DFT results

- underdense amorphous InGaZnO4 of density 5.53 g/cm³, In atom (neighbours O at 2.10, 2.11 and 2.13 Å; nearest metal Zn at 3.08 Å; 2.24 Å from the defect) with the most spin in its sphere at an O vacancy holding one H (charge 0; as H on metal; the missing O was bonded to 1 In, 1 Ga and 2 Zn; nearest metals Ga at 1.9 Å, Zn at 2.0 Å, In at 2.2 Å, Zn at 2.7 Å and Ga at 3.5 Å): r2SCAN (remark: a learned potential made the glass; it may ionize in a larger cell; this form is never the stable one in HSE06) local s spin magnetization inside the PAW sphere 0.204 electrons, p contribution to the atom's net spin in its projector augmented-wave (PAW) sphere 0.082 electrons, d-projected spin population within the atomic PAW sphere -0.003 electrons